Simulation summary

formula & symmetry & case & theory & remark & activation energy of diffusion at a fixed vacancy concentration [eV] \\
\hline
NiSi & Pnma, No. 62 & vacancy-mediated migration of Co, Ni-site species + V_Ni pair, cell setting with b < a < c & RPBE on r²SCAN geometries & the same calculation in r2SCAN missed its lab check & 2.41 \\
Al3Sc & Pm-3m & Ge migration by the vacancy mechanism, on Al's site, paired with a vacancy of Al & optB86b-vdW on r²SCAN geometries & the same calculation in r2SCAN missed its lab check & 0.83 \\
ZrN & Fm-3m & Mn migration by the vacancy mechanism, on N's site, paired with a vacancy of N & DFT-r2SCAN & this method missed its lab check & 2.48 \\
Si$_{2}$W & I4/mmm, No. 139 & vacancy-mediated migration of Li, Si-site substitutional–vacancy pair, vacancy also on the Si site & DFT-r2SCAN & this method missed its lab check; may not be converged with the cell's size & 1.01 \\